According to DFT-HSE06, Y$_{2}$(SeO$_{4}$)$_{3}$ (Pbcn) has a volume per atom of 18.3 A^3/atom. According to r2SCAN+rVV10, niobium palladium telluride (NbPdTe$_{5}$) (Cmcm) has a volume per atom of 28.0 A^3/atom. At the a learned potential, on slabs that it relaxed and DFT didn't level, AlB2-type CaGa$_{2}$ (face: (0 0 1)) shows an average surface energy of the equilibrium crystal shape from slabs relaxed with a machine-learned potential rather than DFT of 0.81 J/m², a surface area share of the dominant form in the equilibrium morphology (slabs relaxed by ML potential, not DFT) of 96 %, a Wulff shape flatness (MLIP-relaxed slabs, no DFT relaxation) of 1.11, an equilibrium morphology elongation (slabs optimised with an ML potential, not with DFT) of 1, a sphericity Ψ of the Wulff construction from slabs optimized with a machine-learned interatomic potential and not with DFT of 0.90 and a relative area of the {001} form in the equilibrium morphology (slabs optimised with a machine-learning force field, not by DFT) of 2.7 %. At the DFT-r2SCAN level, the (10-12) surface of YHf2N3 (P-3m1) shows a r²SCAN adsorption energy of H of -0.66 eV. At the DFT-HSE06 level, Cu$_{2}$CdSiTeS$_{3}$ (Cm) shows a calculated band-gap energy of 1.71 eV. At the r2SCAN+rVV10 level, Ni3Cu7 (C2/m) shows a shear modulus μ of 69 GPa and a Young's modulus (Y) of 184 GPa. At the DFT-r2SCAN level, the (11-2) facet of Mg-Ag-Cd compound MgAg$_{2}$Cd$_{2}$ (C2/m) shows a surface energy σ of 0.75 J/m². At the DFT-r2SCAN level, the Pd-Au compound PdAu (I4$_{1}$/amd) shows a net spin moment of 0.00 μB per atom. According to DFT-r2SCAN, Sc$_{3}$GeN$_{2}$ (10-11) (P6$_{3}$/mmc) has a surface energy σ of 1.62 J/m². At the r2SCANh level, Ni$_{5}$ZrO$_{4}$(BO$_{3}$)$_{2}$ (Pnma) shows a calculated fundamental gap including spin–orbit effects of 3.86 eV, a mass density of 5.41 g/cc and an energy relative to competing phases of 2 meV per atom. At the DFT-r2SCAN level, yttrium tantalum fluoride (Y$_{11}$TaF$_{36}$) (C2) (remark: the magnetic order is undecided) shows a site magnetic moment (max.) of 0.95 Bohr magnetons, a net magnetization of 0.04 T and an energy by which FM order is favored over the best competing order of 0.0 meV per magnetic atom. At the DFT-r2SCAN level, barium lutetium silver oxide (Ba$_{2}$LuAgO$_{4}$) (P4/mmm) shows a mass density of 6.61 g/cc, an energy relative to competing phases of 33 meV per atom and a crystal binding energy relative to isolated atoms of 5.45 eV/atom. According to r2SCAN+rVV10, Sc$_{4}$AsS$_{2}$ (Cmcm) has a shear modulus μ of 51 GPa and a Young's modulus (Y) of 131 GPa. According to r2SCAN+rVV10, indium aluminum phosphide (InAl$_{2}$P$_{3}$) (Cc) has a net spin moment of 0.00 μB per atom. At the DFT-HSE06 level, barium calcium gallium oxide (BaCaGa$_{4}$O$_{8}$) (Imm2) shows a calculated band-gap energy of 4.92 eV. According to optB86b-vdW, yttrium platinum selenide (Y$_{2}$PtSe) (Cmcm) has an E$_{form}$ of -1.57 eV/atom. According to DFT-r2SCAN, the Er-Pd-Sn compound ErPdSn (P-62m) has a mass density of 10.27 g/cc, an energy relative to competing phases of -92 meV per atom and an electronic density of states at the Fermi level N(E$_{F}$) of 0.34 per eV per atom. According to r2SCAN+rVV10, the Nd-Dy compound Nd$_{3}$Dy (P6$_{3}$/mmc) has a bulk modulus of 34 GPa. At the DD-RSH-CAM level, Sc$_{2}$SiO$_{5}$ (C2/c) shows a calculated band-gap energy of 8.60 eV. At the DFT-HSE06 level, SrB2O4 (Pbcn) shows a calculated band-gap energy of 6.73 eV. At the r2SCAN+rVV10 level, Y$_{10}$Ge$_{3}$Bi$_{3}$ (P-62m) (remark: the magnetic order is undecided) shows a site magnetic moment (max.) of 0.12 Bohr magnetons, a net magnetization of 0.03 T, an absolute DOS spin polarization at E$_{F}$ of 29 % and an energy by which FM order is favored over the best competing order of 0.0 meV per magnetic atom. At the r2SCAN+rVV10 level, Lu4GeSe3 (I4/mmm) shows a particle elongation (Gibbs–Wulff construction) of 1.05, a flatness of the equilibrium crystal shape of 1, a mean surface energy of the equilibrium morphology of 0.87 J/m², an E$_{form}$ (5 nm NP) of -1.546 eV/atom, a sphericity Ψ of the equilibrium particle shape of 0.82 and a relative area of the {001} form in the equilibrium morphology of 30.5 %. According to DFT-r2SCAN, indium aluminum nitride (InAlN$_{2}$) (Pmc2$_{1}$) has a calculated band-gap energy of 1.80 eV. Measurements on Al0.5In0.5N (alloy, wurtzite, P63mc) find an optical gap of 2.56 eV (film, sputtered on sapphire, degenerate n-type 10^20-10^21 cm-3, Burstein-Moss shifted). At the r2SCAN, against HSE06's band edges level, a Sr-on-Sc substitution (Sr$_\text{Sc}$) in zircon-type ScVO$_{4}$ (I4$_{1}$/amd) shows a defect donor level below the conduction band edge of 3.54 eV, an acceptor level position above E$_{v}$ of 0.62 eV, an energy separation between the deepest defect level and the nearest band edge of 0.62 eV, a defect emission peak energy of 2.54 eV and a classical capture barrier of 1.48 eV. At the DFT-r2SCAN level, a neutral missing O atom (v$_\text{O}$) in inverse spinel MgIn$_{2}$O$_{4}$ (P4$_{1}$22) (O-rich) shows an energy of formation of 4.14 eV. At the r2SCAN+rVV10 level, Ag$_{16}$Hg$_{7}$TiSn$_{8}$Se$_{32}$ (Cm) shows a volume per atom of 27.3 A^3/atom. According to G0W0 with spin-orbit coupling, Sr2B2O5 (P21/c) has a calculated band-gap energy of 7.35 eV. According to r2SCAN+rVV10, L12 ScAl$_{3}$ (100) has a surface energy σ of 1.60 J/m². According to DFT-r2SCAN, Mg3MnNi2 (Fd-3m) (remark: the magnetic order is undecided) has a net spin moment of 0.65 μB per atom. According to DFT-r2SCAN, forsterite (Mg$_{2}$SiO$_{4}$) has a mass density of 3.23 g/cc, an energy relative to competing phases of -28 meV per atom and a crystal binding energy relative to isolated atoms of 5.86 eV/atom. In the lab, Mg2SiO4 (Pnma) shows a density of 3.214 g/cm³ (forsterite, 298 K, theoretical, from X-ray diffraction). At the DFT-r2SCAN level, zinc gallium aluminum oxide (ZnGaAlO$_{4}$) (Imma) shows an E$_{form}$ of -2.45 eV/atom. According to r2SCAN+rVV10, YInTe3 (Ama2) has a volume per atom of 37.7 A^3/atom.